Calculated properties

compound & space group & system & experiment & method & remark & result \\
\hline
YbPdAu4 & F-43m & - & - & PBEsol & - & bulk modulus 136 GPa \\
Ca2Pd2Cd & Immm & - & - & r2SCAN & - & density of states within about 0.2 eV of the Fermi level 0.390 states/eV per atom; Drude plasma energy (mean over directions) 5.192 eV; resistivity times mean free path, ρλ (mean over directions) 14.02 10⁻¹⁶ Ω m² \\
orthorhombic GaPO₄ & #20 & - & - & PBEsol & without LO-TO splitting & highest zone-center phonon frequency 1157 cm-1 \\
rhombohedral Hg₄CdS₄Se & #160 & - & - & r2SCAN & - & lattice constant a 4.223 Å; lattice constant c 51.64 Å; density 7.006 g/cm³; mean distance to the nearest neighbour 2.572 Å \\
monoclinic barium indium arsenide Ba₃In₂As₄ & #15 & - & - & r2SCAN & doubtful & static dielectric constant 19.5 \\
tetragonal intermetallic La₂InAl & #123 & - & - & SCAN & - & density of states within about 0.2 eV of the Fermi level 0.444 states/eV per atom; mean Fermi velocity 3.982 10⁵ m/s \\
CuAl2-type Zr₂Rh & - & - & - & r2SCAN & without LO-TO splitting & highest zone-center phonon frequency 202 cm-1 \\
hexagonal platinum sulfide PtS₂ & #186 & - & PtS2 (P-3m1): band gap 0.95 eV & rVV10 & - & calculated band gap 0.66 eV \\
tetragonal intermetallic Hf₃Ru₂Ni & #123 & - & - & PBEsol & - & formation energy -0.62 eV/atom \\
tetragonal intermetallic Lu₂ZrRh & #123 & - & - & HSE06 & - & density of states within about 0.2 eV of the Fermi level 0.853 states/eV per atom; mean Fermi velocity 3.435 10⁵ m/s \\
tetragonal intermetallic ScHfZnGa & #99 & - & - & HSE06 & doubtful: it includes the strain energy of another functional's geometry & formation energy -0.41 eV/atom \\
rhombohedral mercury indium selenide HgIn₂Se₂ & #166 & - & - & LDA & doubtful: it relaxed to a cell whose proportions differ from the given one's by over 8% & formation energy -0.27 eV/atom \\
monoclinic Ga₄N₃Sb & #6 & - & - & HSE06 & - & density of states within about 0.2 eV of the Fermi level 0.144 states/eV per atom \\
NiAs-type CuSn & - & - & - & r2SCAN & - & resistivity from phonons at 300 K (in the basal plane) 5.449 μΩ cm; resistivity from phonons at 300 K (along c) 7.271 μΩ cm; electron-phonon coupling constant λ 0.350; electrons' mean free path at 300 K 16.14 nm \\
monoclinic Al₃GaAs₂PSb & #6 & (001) in-plane biaxial strain of +0.5% & - & HSE06 & - & lattice constant a 7.083 Å; lattice constant b 4.086 Å; lattice constant c 7.043 Å; density 3.920 g/cm³; mean distance to the nearest neighbour 2.454 Å; shortest distance from As to its first shell of neighbours 2.459 Å \\
orthorhombic In₄P₃Sb & #38 & (100) in-plane biaxial strain of -0.75% & - & LDA & - & volume 26.7 Å³/atom \\
K2TaBiO6 & Fm-3m & - & - & DSH & - & calculated smallest direct gap 2.840 eV \\
trigonal titanium tin selenide TiSnSe₄ & #164 & - & - & rev-vdW-DF2 & without LO-TO splitting & highest zone-center phonon frequency 259 cm-1 \\
AuCd2AlS4 & I-42m & - & - & HSE06 & - & calculated band gap 1.84 eV \\
tetragonal intermetallic Ag₂Cu & #139 & - & - & PBEsol & - & calculated band gap 0.00 eV \\
Mg2MnI6 & C2/m & on the lattice of Mg2CaI6 & - & HSE06 & - & calculated band gap 3.71 eV \\
zinc telluride ZnTe & - & - & band gap 2.28 eV (zincblende, 300 K) & r2SCAN & - & calculated band gap 1.79 eV \\
monoclinic La₆As₂SbP₃ & #12 & - & - & PBEsol & - & transverse speed of sound in a polycrystal 2.653 km/s; elastic Debye temperature 287.7 K \\
Ti5Te & C2/m & - & - & r2SCAN & - & mean distance from the Ti site to its 10 nearest neighbours 2.889 Å \\
rhombohedral CuCNTe & #160 & - & - & PBEsol & doubtful: two programs disagree under PBEsol & mean linear thermal expansion coefficient at 300 K 7.154 10⁻⁶/K; thermal expansion coefficient along the c axis at 300 K -6.356 10⁻⁶/K \\
monoclinic Mo₂WSTe₃Se₂ & #8 & - & - & HSE06 & - & calculated band gap 1.40 eV \\
tetragonal indium germanide In₃Ge & #139 & - & - & PET-OMat-S (machine-learned potential) & doubtful: it relaxed to a cell whose proportions differ from the given one's by over 8% & volume 25.5 Å³/atom \\
trigonal cobalt aluminum silicide Co₂AlSi₂ & #164 & (101̄0) in-plane biaxial strain of +1.5% & - & PET-OMat-S (machine-learned potential) & - & lowest optical phonon at the zone centre (negative if imaginary) 187.6 cm⁻¹ \\
VTaC & R3m & - & - & SevenNet-l3i5 (machine-learned potential) & doubtful: the cell is unstable against strain in DFT & bulk modulus 217 GPa \\
rhombohedral Ga₂NP & #160 & (0001) in-plane biaxial strain of -3% & - & PBEsol & without LO-TO splitting & highest zone-center phonon frequency 628 cm-1 \\
tetragonal intermetallic Sc₂IrAg & #123 & - & - & r2SCAN+D3(BJ)+SOC & - & density of states within about 0.2 eV of the Fermi level 0.542 states/eV per atom; mean Fermi velocity 4.911 10⁵ m/s \\
tetragonal intermetallic TaRuCoAl & #99 & - & - & PET-OMat-S (machine-learned potential) & - & volume 14.1 Å³/atom \\